Crystal & Symmetry & System & Functional & Remark & Result \\
\hline
Ta2N & P-31m & dissolved Zn, rich limits set by the pure elements or spontaneous vacancies, ignoring other compounds & RPBE on r2SCAN geometries & not checked against measurements & equilibrium activation energy for diffusion by the interstitial mechanism, relative to its most stable site (Ta-rich limit) 4.73 eV; equilibrium activation energy for diffusion by the interstitial mechanism, relative to its most stable site (N-rich limit) 5.91 eV \\
fluorinated m-HfO$_{2}$($\bar{1}$11) at a coverage of 18.3 F atoms nm⁻² & - & Cl atom (bonded to Ta; Cl-Ta 2.26 Å; one of 2 alike) of intact adsorbed TaCl5, surface coverage 0.76 nm⁻² & r2SCAN+rVV10 & the surface is metastable, as it has a lower form; partly dissociated, with a bond stretched by over 18%; a bond of the surface opens & z coordinate relative to the highest non-hydrogen atom of the slab without adsorbate 4.3 angstrom \\